Calculated properties

When the (010) surface of Ta2SnO6 (space group C2/m) (7.7 Å film) is calculated with BEEF-vdW (remark: doubtful: it includes the strain energy of another functional's geometry), the surface energy σ is 0.62 J m-2.
We ran r2SCAN+D3(BJ) on P substituting for O (next to 2 Ca and 2 Sn) in CaSnO3 (space group Pnma) (1 in 24) and found that its substitutional energy is 7.13 eV.
When a neutral titanium vacancy (V(Ti)) (site 1 of 2) in TaTi2Sn2Se10 (space group P3m1) (45-atom supercell) is calculated with r2SCAN+D3(BJ), the DOS within ~0.4 eV of E_F is 0.251 states/eV per atom.
We ran rVV10 on a sheet of Hf2TaSe6 (space group R-3) (2 layers) and found that its DOS within ~0.2 eV of E_F is 0.438 states/eV per atom.